Relaxed structures from a DFT study of SiHCl2 adsorbed on Ni/Si-terminated NiSi(111) precovered with 1.9 Me-amd per nm²

They can include metastable forms and reference structures, such as a clean host or a free molecule. Learned potentials proposed many of the starting structures, and made any amorphous part.

A slab (C12Cl2H28N6Ni56Si65), relaxed in rev-vdW-DF2 with the first 68 atoms held:
169
Lattice="12.7812 0 0 -2.3901 12.0786 0 0 0 25" pbc="T T F"
Si 12.391 1.375 6
Si 5.402 4.395 6
Si 11.195 7.415 6
Si 4.207 10.434 6
Ni 7.761 0.351 6.214
Ni 0.773 3.371 6.214
Ni 6.566 6.391 6.214
Ni -0.422 9.41 6.214
Si 2.795 2.331 6.349
Si 8.588 5.351 6.349
Si 1.6 8.37 6.349
Si 7.393 11.39 6.349
Si 8.068 2.721 6.425
Si 1.08 5.741 6.425
Si 6.873 8.76 6.425
Si -0.115 11.78 6.425
Ni 10.09 1.681 6.56
Ni 3.102 4.701 6.56
Ni 8.895 7.721 6.56
Ni 1.907 10.74 6.56
Si 5.46 0.657 6.774
Si 11.253 3.677 6.774
Si 4.265 6.697 6.774
Si 10.058 9.716 6.774
Ni 4.741 2.824 7.511
Ni 10.534 5.844 7.511
Ni 3.546 8.863 7.511
Ni 9.339 11.883 7.511
Ni 1.213 1.257 7.78
Ni 7.007 4.277 7.78
Ni 0.018 7.296 7.78
Ni 5.811 10.316 7.78
Si 7.483 0.404 8.517
Si 0.494 3.424 8.517
Si 6.288 6.443 8.517
Si -0.701 9.463 8.517
Ni 8.646 2.4 8.731
Ni 1.658 5.42 8.731
Ni 7.451 8.439 8.731
Ni 0.463 11.459 8.731
Si 10.668 1.36 8.866
Si 3.16 1.75 8.942
Si 3.68 4.379 8.866
Si 8.953 4.77 8.942
Si 9.473 7.399 8.866
Si 1.965 7.789 8.942
Si 2.485 10.419 8.866
Si 7.758 10.809 8.942
Ni 5.182 0.71 9.077
Ni 10.975 3.73 9.077
Ni 3.987 6.749 9.077
Ni 9.78 9.769 9.077
Si 6.345 2.706 9.291
Si -0.643 5.725 9.291
Si 5.15 8.745 9.291
Si -1.838 11.765 9.291
Ni -0.167 1.853 10.028
Ni 5.627 4.873 10.028
Ni -1.362 7.892 10.028
Ni 4.432 10.912 10.028
Ni 9.087 0.286 10.296
Ni 2.099 3.305 10.296
Ni 7.892 6.325 10.296
Ni 0.903 9.345 10.296
Si 8.368 2.453 11.033
Si 1.38 5.472 11.033
Si 7.173 8.492 11.033
Si 0.185 11.512 11.033
Ni 3.708 1.446 11.265
Ni 9.507 4.462 11.263
Ni 2.52 7.485 11.255
Ni 8.327 10.504 11.256
Si 5.745 0.372 11.413
Si 11.025 0.795 11.438
Si 11.55 3.397 11.397
Si 4.035 3.82 11.426
Si 4.571 6.442 11.385
Si 9.828 6.833 11.431
Si 10.363 9.439 11.393
Ni 6.04 2.73 11.547
Ni -0.945 5.745 11.547
Si 2.839 9.854 11.462
Ni 4.865 8.796 11.598
Ni -2.142 11.789 11.553
Si 6.04 10.782 11.768
Si 1.414 1.721 11.879
Si 7.213 4.736 11.869
Si 0.222 7.759 11.868
Ni 7.697 0.893 12.544
Ni 0.706 3.927 12.601
Ni 6.509 6.946 12.596
Ni -0.483 9.976 12.598
Ni 9.93 2.351 12.812
Ni 2.953 5.389 12.808
Ni 8.743 8.401 12.819
Ni 1.763 11.435 12.84
Ni 11.501 0.463 13.65
Si 3.44 1.419 13.642
Ni 4.548 3.492 13.632
Ni 10.334 6.516 13.638
Si 2.237 7.456 13.627
Si 7.983 10.457 13.634
Si 9.246 4.427 13.65
Ni 3.336 9.535 13.687
Si 6.523 2.403 13.873
Si 11.856 2.839 13.928
Si -0.491 5.444 13.877
Si 4.907 5.864 13.899
Si 10.688 8.891 13.908
Si -1.692 11.498 13.879
Si 5.259 8.402 13.983
Ni 5.648 10.673 13.955
Si 3.732 11.907 13.988
Si 9.282 0.583 14.226
Ni 1.12 1.743 14.186
Si 2.363 3.697 14.244
Ni 6.919 4.737 14.167
Si 8.147 6.695 14.248
Ni -0.075 7.768 14.167
Si 1.149 9.733 14.257
H 8.651 8.948 15.868
N 2.077 4.063 15.998
H 3.379 5.7 15.98
N 7.892 7.006 16.015
N 0.836 10.06 16.014
H 2.095 11.73 16.012
N 6.751 5.002 16.143
N 0.993 2.032 16.168
N -0.211 8.011 16.154
H 5.412 3.403 16.277
H 0.222 0.105 16.449
Si 8.816 1.042 16.473
C 2.597 5.276 16.626
H -0.512 5.985 16.565
C 8.259 8.276 16.641
C 1.364 3.16 16.731
H 1.819 6.049 16.745
H 10.81 6.956 16.689
C 0.138 9.138 16.735
C 1.345 11.267 16.667
C 7.259 6.049 16.753
H 0.548 12.012 16.832
H 7.394 1.068 16.928
C 6.042 4.009 16.943
C -0.888 6.963 16.904
C 0.271 1.061 16.985
Cl 9.609 2.895 17.138
H 7.384 8.769 17.093
H 12.015 1.379 17.178
H 9.044 8.156 17.408
H 6.745 3.331 17.456
H 3.055 5.06 17.604
H 1.841 11.034 17.621
H 5.387 4.475 17.698
Cl 7.323 11.685 17.728
H 0.769 0.891 17.956
H -0.727 7.032 17.991
C 1.007 3.483 18.159
C 7.165 6.217 18.247
C -0.218 9.478 18.162
H 1.015 4.562 18.343
H -0.416 10.552 18.257
H 0.005 3.101 18.393
H 6.186 6.642 18.528
H -1.113 8.94 18.488
H 7.939 6.889 18.629
H 7.268 5.248 18.748
H 1.716 3.014 18.862
H 0.605 9.231 18.852

A slab (C12Cl2H28N6Ni56Si65), relaxed in rev-vdW-DF2 with the first 68 atoms held:
169
Lattice="12.7812 0 0 -2.3901 12.0786 0 0 0 25" pbc="T T F"
Si 12.391 1.375 6
Si 5.402 4.395 6
Si 11.195 7.415 6
Si 4.207 10.434 6
Ni 7.761 0.351 6.214
Ni 0.773 3.371 6.214
Ni 6.566 6.391 6.214
Ni -0.422 9.41 6.214
Si 2.795 2.331 6.349
Si 8.588 5.351 6.349
Si 1.6 8.37 6.349
Si 7.393 11.39 6.349
Si 8.068 2.721 6.425
Si 1.08 5.741 6.425
Si 6.873 8.76 6.425
Si -0.115 11.78 6.425
Ni 10.09 1.681 6.56
Ni 3.102 4.701 6.56
Ni 8.895 7.721 6.56
Ni 1.907 10.74 6.56
Si 5.46 0.657 6.774
Si 11.253 3.677 6.774
Si 4.265 6.697 6.774
Si 10.058 9.716 6.774
Ni 4.741 2.824 7.511
Ni 10.534 5.844 7.511
Ni 3.546 8.863 7.511
Ni 9.339 11.883 7.511
Ni 1.213 1.257 7.78
Ni 7.007 4.277 7.78
Ni 0.018 7.296 7.78
Ni 5.811 10.316 7.78
Si 7.483 0.404 8.517
Si 0.494 3.424 8.517
Si 6.288 6.443 8.517
Si -0.701 9.463 8.517
Ni 8.646 2.4 8.731
Ni 1.658 5.42 8.731
Ni 7.451 8.439 8.731
Ni 0.463 11.459 8.731
Si 10.668 1.36 8.866
Si 3.16 1.75 8.942
Si 3.68 4.379 8.866
Si 8.953 4.77 8.942
Si 9.473 7.399 8.866
Si 1.965 7.789 8.942
Si 2.485 10.419 8.866
Si 7.758 10.809 8.942
Ni 5.182 0.71 9.077
Ni 10.975 3.73 9.077
Ni 3.987 6.749 9.077
Ni 9.78 9.769 9.077
Si 6.345 2.706 9.291
Si -0.643 5.725 9.291
Si 5.15 8.745 9.291
Si -1.838 11.765 9.291
Ni -0.167 1.853 10.028
Ni 5.627 4.873 10.028
Ni -1.362 7.892 10.028
Ni 4.432 10.912 10.028
Ni 9.087 0.286 10.296
Ni 2.099 3.305 10.296
Ni 7.892 6.325 10.296
Ni 0.903 9.345 10.296
Si 8.368 2.453 11.033
Si 1.38 5.472 11.033
Si 7.173 8.492 11.033
Si 0.185 11.512 11.033
Ni 3.708 1.446 11.265
Ni 9.507 4.462 11.263
Ni 2.52 7.485 11.255
Ni 8.327 10.504 11.256
Si 5.745 0.372 11.413
Si 11.025 0.795 11.438
Si 11.55 3.397 11.397
Si 4.035 3.82 11.426
Si 4.571 6.442 11.385
Si 9.828 6.833 11.432
Si 10.363 9.438 11.393
Ni 6.04 2.73 11.547
Ni -0.945 5.745 11.547
Si 2.839 9.854 11.461
Ni 4.865 8.796 11.598
Ni -2.142 11.789 11.553
Si 6.04 10.782 11.768
Si 1.414 1.721 11.879
Si 7.214 4.736 11.869
Si 0.222 7.76 11.869
Ni 7.697 0.893 12.544
Ni 0.706 3.927 12.601
Ni 6.509 6.946 12.596
Ni -0.483 9.976 12.598
Ni 9.93 2.351 12.812
Ni 2.953 5.389 12.808
Ni 8.743 8.401 12.819
Ni 1.763 11.436 12.839
Ni 11.501 0.463 13.65
Si 3.44 1.419 13.642
Ni 4.548 3.492 13.631
Ni 10.333 6.517 13.64
Si 2.238 7.457 13.627
Si 7.983 10.457 13.634
Si 9.246 4.427 13.651
Ni 3.336 9.536 13.687
Si 6.523 2.404 13.873
Si 11.856 2.838 13.928
Si -0.491 5.445 13.877
Si 4.907 5.864 13.899
Si 10.688 8.891 13.908
Si -1.693 11.498 13.879
Si 5.259 8.402 13.982
Ni 5.648 10.673 13.956
Si 3.733 11.908 13.988
Si 9.282 0.583 14.226
Ni 1.12 1.742 14.186
Si 2.362 3.696 14.243
Ni 6.919 4.737 14.166
Si 8.146 6.695 14.25
Ni -0.074 7.769 14.168
Si 1.149 9.735 14.256
H 8.663 8.944 15.866
N 2.075 4.062 15.997
H 3.378 5.698 15.987
N 7.882 7.01 16.015
N 0.838 10.064 16.014
H 2.104 11.728 16.013
N 6.745 5.004 16.142
N 0.993 2.03 16.168
N -0.206 8.013 16.155
H 5.428 3.387 16.277
H 0.24 0.096 16.45
Si 8.815 1.048 16.473
H -0.572 5.991 16.536
C 2.585 5.28 16.623
C 8.242 8.285 16.636
C 1.363 3.159 16.73
H 1.804 6.055 16.721
C 0.14 9.142 16.734
C 1.351 11.268 16.667
C 7.242 6.057 16.751
H 10.799 7.018 16.764
H 0.557 12.017 16.832
H 7.392 1.08 16.926
C 6.039 4.01 16.944
C -0.889 6.975 16.916
C 0.278 1.053 16.986
Cl 9.614 2.898 17.135
H 7.359 8.792 17.055
H 12.018 1.36 17.176
H 9.003 8.168 17.427
H 6.746 3.351 17.476
H 3.024 5.073 17.61
H 1.845 11.032 17.622
H 5.367 4.476 17.683
Cl 7.315 11.69 17.732
H 0.776 0.888 17.957
H -0.666 7.013 17.993
C 1.01 3.491 18.158
C 7.124 6.229 18.243
C -0.223 9.478 18.16
H 0.937 4.573 18.307
H -0.388 10.556 18.268
H 0.047 3.042 18.429
H 6.115 6.583 18.511
H -1.14 8.964 18.465
H 7.845 6.954 18.631
H 7.287 5.27 18.75
H 1.772 3.105 18.856
H 0.581 9.193 18.858

A slab (C12Cl2H28N6Ni56Si65), relaxed in rev-vdW-DF2 with the first 68 atoms held:
169
Lattice="12.7812 0 0 -2.3901 12.0786 0 0 0 25" pbc="T T F"
Si 12.391 1.375 6
Si 5.402 4.395 6
Si 11.195 7.415 6
Si 4.207 10.434 6
Ni 7.761 0.351 6.214
Ni 0.773 3.371 6.214
Ni 6.566 6.391 6.214
Ni -0.422 9.41 6.214
Si 2.795 2.331 6.349
Si 8.588 5.351 6.349
Si 1.6 8.37 6.349
Si 7.393 11.39 6.349
Si 8.068 2.721 6.425
Si 1.08 5.741 6.425
Si 6.873 8.76 6.425
Si -0.115 11.78 6.425
Ni 10.09 1.681 6.56
Ni 3.102 4.701 6.56
Ni 8.895 7.721 6.56
Ni 1.907 10.74 6.56
Si 5.46 0.657 6.774
Si 11.253 3.677 6.774
Si 4.265 6.697 6.774
Si 10.058 9.716 6.774
Ni 4.741 2.824 7.511
Ni 10.534 5.844 7.511
Ni 3.546 8.863 7.511
Ni 9.339 11.883 7.511
Ni 1.213 1.257 7.78
Ni 7.007 4.277 7.78
Ni 0.018 7.296 7.78
Ni 5.811 10.316 7.78
Si 7.483 0.404 8.517
Si 0.494 3.424 8.517
Si 6.288 6.443 8.517
Si -0.701 9.463 8.517
Ni 8.646 2.4 8.731
Ni 1.658 5.42 8.731
Ni 7.451 8.439 8.731
Ni 0.463 11.459 8.731
Si 10.668 1.36 8.866
Si 3.16 1.75 8.942
Si 3.68 4.379 8.866
Si 8.953 4.77 8.942
Si 9.473 7.399 8.866
Si 1.965 7.789 8.942
Si 2.485 10.419 8.866
Si 7.758 10.809 8.942
Ni 5.182 0.71 9.077
Ni 10.975 3.73 9.077
Ni 3.987 6.749 9.077
Ni 9.78 9.769 9.077
Si 6.345 2.706 9.291
Si -0.643 5.725 9.291
Si 5.15 8.745 9.291
Si -1.838 11.765 9.291
Ni -0.167 1.853 10.028
Ni 5.627 4.873 10.028
Ni -1.362 7.892 10.028
Ni 4.432 10.912 10.028
Ni 9.087 0.286 10.296
Ni 2.099 3.305 10.296
Ni 7.892 6.325 10.296
Ni 0.903 9.345 10.296
Si 8.368 2.453 11.033
Si 1.38 5.472 11.033
Si 7.173 8.492 11.033
Si 0.185 11.512 11.033
Ni 9.552 4.466 11.246
Ni 3.747 1.456 11.271
Ni 2.523 7.474 11.268
Ni 8.308 10.505 11.286
Si 5.759 0.376 11.411
Si 11.021 0.789 11.439
Si 11.53 3.387 11.418
Si 4.526 6.398 11.409
Si 10.319 9.403 11.44
Si 4.041 3.803 11.492
Si 9.853 6.804 11.504
Ni 4.837 8.76 11.527
Si 2.844 9.843 11.451
Ni 6.072 2.74 11.587
Ni -0.906 5.743 11.612
Ni -2.134 11.782 11.583
Si 1.463 1.695 11.728
Si 7.287 4.707 11.677
Si 0.238 7.766 11.751
Si 6.002 10.785 11.762
Ni 0.67 3.867 12.582
Ni 6.439 6.907 12.606
Ni -0.517 9.939 12.554
Ni 7.645 0.926 12.657
Ni 1.727 11.366 12.796
Ni 9.947 2.318 12.866
Ni 2.998 5.368 12.923
Ni 8.725 8.326 12.869
Ni 11.448 0.374 13.661
Si 3.418 1.331 13.665
Ni 4.535 3.383 13.742
Si 9.205 4.354 13.655
Si 2.155 7.399 13.662
Ni 3.314 9.458 13.679
Si 7.899 10.373 13.65
Ni 6.857 4.487 13.781
Ni 10.357 6.407 13.751
Si 5.363 8.532 13.781
Ni 1.071 1.46 13.871
Ni -0.161 7.733 13.923
Ni 5.585 10.729 13.938
Si 11.905 2.656 14.021
Si -0.143 5.517 14.02
Si 10.666 8.829 14.031
Si -1.811 11.312 13.967
Si 3.604 11.835 13.952
Si 5 5.712 14.079
Si 9.255 0.582 14.228
Si 6.532 2.267 14.182
Si 2.279 3.56 14.208
Si 8.024 6.476 14.186
Si 1.092 9.65 14.244
N 11.961 3.47 15.593
C 0.212 4.542 15.715
N 1.565 3.96 15.76
N 5.167 6.324 15.846
N 7.495 6.838 15.923
N 8.903 0.716 16.041
N 7.013 2.148 16.029
H 3.208 5.604 16.08
H 5.291 3.323 16.199
H 8.038 11.365 16.2
H 10.242 2.561 16.318
H 9.547 7.002 16.282
H 10.187 4.33 16.423
C 10.853 3.445 16.526
C 6.249 6.842 16.455
Si 0.695 10.244 16.484
C 3.904 6.279 16.599
C 7.955 1.449 16.67
H 3.431 7.273 16.65
H 2.839 2.664 16.813
H -0.99 5.977 16.829
C 8.608 7.306 16.767
H 8.628 8.407 16.849
C 6.087 2.943 16.855
C -0.015 5.473 16.9
H 0.754 6.258 16.884
H -0.716 10.411 16.944
C 7.41 11.965 16.869
C 1.907 3.224 16.974
Cl 1.645 12.043 17.061
H 1.122 2.489 17.236
H 6.599 3.815 17.299
H 10.479 0.505 17.479
H 6.838 11.283 17.516
H 5.623 2.338 17.647
H 11.201 3.393 17.571
H 4.057 5.892 17.619
H 2.057 3.901 17.835
H 8.574 6.859 17.771
C 6.056 7.488 17.805
Cl 1.488 8.835 17.838
H 0.039 4.953 17.871
H 5.059 7.937 17.878
H 6.795 8.278 17.969
C 7.949 1.483 18.179
H 7.802 2.508 18.539
H 7.11 0.878 18.564
H 8.873 1.102 18.615
H 6.157 6.758 18.626

A slab (C12Cl2H28N6Ni56Si65), relaxed in rev-vdW-DF2 with the first 68 atoms held:
169
Lattice="12.7812 0 0 -2.3901 12.0786 0 0 0 25" pbc="T T F"
Si 12.391 1.375 6
Si 5.402 4.395 6
Si 11.195 7.415 6
Si 4.207 10.434 6
Ni 7.761 0.351 6.214
Ni 0.773 3.371 6.214
Ni 6.566 6.391 6.214
Ni -0.422 9.41 6.214
Si 2.795 2.331 6.349
Si 8.588 5.351 6.349
Si 1.6 8.37 6.349
Si 7.393 11.39 6.349
Si 8.068 2.721 6.425
Si 1.08 5.741 6.425
Si 6.873 8.76 6.425
Si -0.115 11.78 6.425
Ni 10.09 1.681 6.56
Ni 3.102 4.701 6.56
Ni 8.895 7.721 6.56
Ni 1.907 10.74 6.56
Si 5.46 0.657 6.774
Si 11.253 3.677 6.774
Si 4.265 6.697 6.774
Si 10.058 9.716 6.774
Ni 4.741 2.824 7.511
Ni 10.534 5.844 7.511
Ni 3.546 8.863 7.511
Ni 9.339 11.883 7.511
Ni 1.213 1.257 7.78
Ni 7.007 4.277 7.78
Ni 0.018 7.296 7.78
Ni 5.811 10.316 7.78
Si 7.483 0.404 8.517
Si 0.494 3.424 8.517
Si 6.288 6.443 8.517
Si -0.701 9.463 8.517
Ni 8.646 2.4 8.731
Ni 1.658 5.42 8.731
Ni 7.451 8.439 8.731
Ni 0.463 11.459 8.731
Si 10.668 1.36 8.866
Si 3.16 1.75 8.942
Si 3.68 4.379 8.866
Si 8.953 4.77 8.942
Si 9.473 7.399 8.866
Si 1.965 7.789 8.942
Si 2.485 10.419 8.866
Si 7.758 10.809 8.942
Ni 5.182 0.71 9.077
Ni 10.975 3.73 9.077
Ni 3.987 6.749 9.077
Ni 9.78 9.769 9.077
Si 6.345 2.706 9.291
Si -0.643 5.725 9.291
Si 5.15 8.745 9.291
Si -1.838 11.765 9.291
Ni -0.167 1.853 10.028
Ni 5.627 4.873 10.028
Ni -1.362 7.892 10.028
Ni 4.432 10.912 10.028
Ni 9.087 0.286 10.296
Ni 2.099 3.305 10.296
Ni 7.892 6.325 10.296
Ni 0.903 9.345 10.296
Si 8.368 2.453 11.033
Si 1.38 5.472 11.033
Si 7.173 8.492 11.033
Si 0.185 11.512 11.033
Ni 9.54 4.46 11.25
Ni 3.756 1.448 11.285
Ni 2.535 7.474 11.262
Ni 8.317 10.51 11.278
Si 5.759 0.36 11.417
Si 11.019 0.8 11.437
Si 11.531 3.396 11.41
Si 4.52 6.394 11.414
Si 10.341 9.415 11.43
Si 4.05 3.785 11.46
Si 9.851 6.8 11.507
Si 2.878 9.808 11.459
Ni 6.07 2.715 11.559
Ni -0.903 5.748 11.623
Ni 4.893 8.743 11.588
Ni -2.134 11.786 11.577
Si 1.474 1.686 11.726
Si 7.272 4.717 11.714
Si 0.249 7.766 11.745
Si 6.013 10.8 11.746
Ni 0.677 3.848 12.569
Ni 6.444 6.893 12.571
Ni -0.505 9.941 12.571
Ni 7.618 0.948 12.69
Ni 8.721 8.377 12.823
Ni 1.741 11.324 12.792
Ni 9.949 2.348 12.864
Ni 2.93 5.297 12.857
Si 7.909 10.411 13.645
Ni 11.448 0.398 13.656
Si 3.437 1.295 13.686
Ni 4.553 3.352 13.7
Si 9.191 4.404 13.652
Si 2.17 7.361 13.655
Ni 3.42 9.376 13.677
Ni 6.863 4.62 13.839
Ni 10.378 6.444 13.751
Ni 1.073 1.447 13.867
Ni -0.159 7.735 13.909
Ni 5.61 10.747 13.912
Si 3.606 11.749 13.944
Si 11.913 2.676 14.014
Si -0.039 5.532 14.007
Si 4.872 5.679 14.009
Si 5.623 8.52 14
Si 10.661 8.831 14.035
Si -1.833 11.305 13.953
Si 9.256 0.615 14.221
Si 6.649 2.403 14.152
Si 2.295 3.51 14.198
Si 8.099 6.63 14.192
Si 1.165 9.605 14.222
N 11.968 3.507 15.574
N 4.967 6.468 15.588
C 0.258 4.539 15.704
N 7.356 7.017 15.731
C 5.988 7.554 15.7
N 1.587 3.905 15.752
N 8.935 0.785 16.026
N 6.969 2.104 16.004
H 10.132 2.758 16.209
H 5.464 3.547 16.193
H 8.449 12.015 16.248
H 3.241 5.528 16.297
C 10.856 3.526 16.505
H 10.318 4.493 16.493
C 3.873 6.395 16.543
H 3.221 7.292 16.508
Si 1.009 9.908 16.541
C 7.877 1.356 16.643
H 2.795 2.533 16.788
C 5.977 2.815 16.833
H -0.879 6.042 16.804
H 8.822 6.022 16.843
H 4.769 9.007 16.774
C 9.955 0.133 16.872
C 0.06 5.477 16.892
H 0.88 6.209 16.897
C 5.734 8.491 16.878
H 6.526 9.254 16.88
C 1.892 3.138 16.958
C 7.859 6.527 17.007
H 5.217 2.126 17.234
H 1.07 2.442 17.211
H 1.342 8.686 17.333
Cl -0.851 10.529 17.29
Cl 2.378 11.342 17.281
H 7.211 11.25 17.275
H 11.184 3.323 17.54
H 7.162 5.8 17.467
H 4.24 6.276 17.576
H 10.262 0.787 17.699
H 6.464 3.359 17.656
H 8.033 7.346 17.726
H 2.08 3.796 17.825
H 0.063 4.946 17.858
H 5.751 7.971 17.851
C 7.741 1.143 18.129
H 8.078 0.139 18.408
H 6.705 1.253 18.457
H 8.356 1.87 18.687

A slab (C12H27N6Ni56Si64), relaxed in rev-vdW-DF2 with the first 68 atoms held:
165
Lattice="12.7812 0 0 -2.3901 12.0786 0 0 0 25" pbc="T T F"
Si 12.391 1.375 6
Si 5.402 4.395 6
Si 11.195 7.415 6
Si 4.207 10.434 6
Ni 7.761 0.351 6.214
Ni 0.773 3.371 6.214
Ni 6.566 6.391 6.214
Ni -0.422 9.41 6.214
Si 2.795 2.331 6.349
Si 8.588 5.351 6.349
Si 1.6 8.37 6.349
Si 7.393 11.39 6.349
Si 8.068 2.721 6.425
Si 1.08 5.741 6.425
Si 6.873 8.76 6.425
Si -0.115 11.78 6.425
Ni 10.09 1.681 6.56
Ni 3.102 4.701 6.56
Ni 8.895 7.721 6.56
Ni 1.907 10.74 6.56
Si 5.46 0.657 6.774
Si 11.253 3.677 6.774
Si 4.265 6.697 6.774
Si 10.058 9.716 6.774
Ni 4.741 2.824 7.511
Ni 10.534 5.844 7.511
Ni 3.546 8.863 7.511
Ni 9.339 11.883 7.511
Ni 1.213 1.257 7.78
Ni 7.007 4.277 7.78
Ni 0.018 7.296 7.78
Ni 5.811 10.316 7.78
Si 7.483 0.404 8.517
Si 0.494 3.424 8.517
Si 6.288 6.443 8.517
Si -0.701 9.463 8.517
Ni 8.646 2.4 8.731
Ni 1.658 5.42 8.731
Ni 7.451 8.439 8.731
Ni 0.463 11.459 8.731
Si 10.668 1.36 8.866
Si 3.16 1.75 8.942
Si 3.68 4.379 8.866
Si 8.953 4.77 8.942
Si 9.473 7.399 8.866
Si 1.965 7.789 8.942
Si 2.485 10.419 8.866
Si 7.758 10.809 8.942
Ni 5.182 0.71 9.077
Ni 10.975 3.73 9.077
Ni 3.987 6.749 9.077
Ni 9.78 9.769 9.077
Si 6.345 2.706 9.291
Si -0.643 5.725 9.291
Si 5.15 8.745 9.291
Si -1.838 11.765 9.291
Ni -0.167 1.853 10.028
Ni 5.627 4.873 10.028
Ni -1.362 7.892 10.028
Ni 4.432 10.912 10.028
Ni 9.087 0.286 10.296
Ni 2.099 3.305 10.296
Ni 7.892 6.325 10.296
Ni 0.903 9.345 10.296
Si 8.368 2.453 11.033
Si 1.38 5.472 11.033
Si 7.173 8.492 11.033
Si 0.185 11.512 11.033
Ni 8.333 10.477 11.209
Ni 3.707 1.445 11.262
Ni 9.509 4.462 11.261
Ni 2.519 7.485 11.254
Si 5.746 0.375 11.403
Si 11.541 3.387 11.399
Si 4.031 3.824 11.426
Si 4.57 6.442 11.388
Si 9.833 6.831 11.428
Si 10.371 9.438 11.39
Si 11.013 0.775 11.471
Ni 6.032 2.732 11.538
Ni -0.943 5.742 11.549
Si 2.84 9.852 11.466
Ni -2.14 11.788 11.548
Ni 4.865 8.796 11.594
Si 6.047 10.79 11.793
Si 1.411 1.72 11.879
Si 7.214 4.735 11.863
Si 0.223 7.761 11.871
Ni 7.709 0.888 12.519
Ni 0.7 3.929 12.604
Ni 6.508 6.952 12.596
Ni -0.484 9.982 12.603
Ni 9.915 2.336 12.84
Ni 2.954 5.394 12.812
Ni 8.748 8.401 12.807
Ni 1.771 11.445 12.838
Si 3.433 1.425 13.639
Ni 4.55 3.498 13.631
Si 9.255 4.437 13.642
Ni 10.338 6.527 13.641
Si 2.253 7.471 13.628
Si 8.024 10.469 13.583
Ni 11.504 0.487 13.686
Ni 3.345 9.558 13.697
Si 6.507 2.386 13.85
Si 11.849 2.861 13.931
Si -0.48 5.464 13.876
Si 4.912 5.868 13.909
Si 10.684 8.901 13.913
Si -1.696 11.504 13.884
Si 5.268 8.418 13.98
Ni 5.675 10.689 13.992
Si 3.752 11.927 13.991
Ni 1.11 1.751 14.185
Si 2.367 3.693 14.24
Ni 6.928 4.727 14.156
Si 8.146 6.698 14.236
Ni -0.066 7.783 14.171
Si 9.281 0.542 14.301
Si 1.154 9.75 14.253
H 8.562 8.97 15.837
N 2.096 4.048 16.005
H 3.443 5.647 15.984
N 7.88 7.005 16.009
N 0.836 10.09 16.01
H 2.048 11.792 15.989
N 6.834 4.954 16.145
N 0.95 2.051 16.166
N -0.181 8.028 16.162
H 5.443 3.409 16.312
H 0.163 0.138 16.463
H -0.5 6.002 16.546
C 2.671 5.229 16.645
C 8.22 8.286 16.625
C 1.313 11.314 16.65
C 1.351 3.17 16.731
C 0.154 9.162 16.736
H 1.92 6.022 16.807
C 7.309 6.016 16.754
H 10.849 6.998 16.778
H 0.496 12.041 16.808
C 6.224 3.885 16.924
C -0.838 6.978 16.927
C 0.156 1.118 16.959
H 11.879 1.434 17.022
H 7.341 8.748 17.103
H 6.964 3.103 17.173
H 9.034 8.197 17.364
H 3.155 4.976 17.603
H 1.815 11.104 17.607
H 5.756 4.244 17.854
H 0.553 0.996 17.981
H -0.611 7.021 18.004
C 0.99 3.514 18.155
C -0.205 9.505 18.161
H -0.441 10.573 18.245
H 1.046 4.592 18.334
C 7.254 6.17 18.254
H -0.031 3.181 18.379
H -1.078 8.938 18.5
H 6.249 6.487 18.577
H 7.969 6.917 18.611
H 7.478 5.216 18.748
H 0.631 9.296 18.849
H 1.667 3.016 18.869
